Computed values

[r2SCAN] Sr3ZrHf2O9 (space group P4/mmm), -1.5% biaxial strain in the (110) plane: strain normal to the (110) plane = 1.059 %
[PBE] CuZnS2 (space group P-4m2), +2% biaxial strain in the (110) plane: strain normal to the (110) plane = -2.829 %
[PBEsol] MnNaAs (space group P4/nmm), -2.4% isotropic strain within the (110) plane: strain normal to the (110) plane = 1.206 %
[LDA] ScZr2C3 (space group I4/mmm), +4.5% biaxial strain in the (110) plane: strain normal to the (110) plane = -1.881 %
[PBEsol] Ni9PtFeMn (space group P4mm), -2.4% isotropic strain within the (110) plane: strain normal to the (110) plane = 1.897 %
[PBEsol] NbRuBa2O6 (space group P4/mmm), -1.5% isotropic strain within the (110) plane: strain normal to the (110) plane = 1.123 %
[PBEsol] tetragonal silver indium sulfide, +2% isotropic strain within the (110) plane: strain normal to the (110) plane = -2.125 %
[PBE] Ba2SnTiO6 (space group P4/mmm), -1% biaxial strain in the (110) plane: strain normal to the (110) plane = 0.589 %
[PBE] WSnO4 (space group P4/mmm), +2.4% biaxial strain in the (110) plane: strain normal to the (110) plane = -0.729 %
[PBE] TaScBa2O6 (space group P4/mmm), +1.5% isotropic strain within the (110) plane: strain normal to the (110) plane = -0.871 %
[PBEsol] Ga4InAs5 (space group I-4m2), -1% isotropic strain within the (110) plane: strain normal to the (110) plane = 0.944 %
[PBEsol] Al2NiRu (space group P4/mmm), -1% isotropic strain within the (110) plane: strain normal to the (110) plane = 0.621 %
[PBE] HgZnTe2 (space group P-4m2), +1.5% biaxial strain in the (110) plane: strain normal to the (110) plane = -1.857 %
[r2SCAN] Cu3Ba2LuO6 (space group P4/mmm), -2% isotropic strain within the (110) plane: strain normal to the (110) plane = 1.101 %
[r2SCAN] VMnLiF6 (space group P42nm), -1.5% isotropic strain within the (110) plane: strain normal to the (110) plane = 0.839 %
[PBEsol] BaMn2As2 (barium manganese arsenide) (space group I4/mmm), +1% isotropic strain within the (110) plane: strain normal to the (110) plane = -0.584 %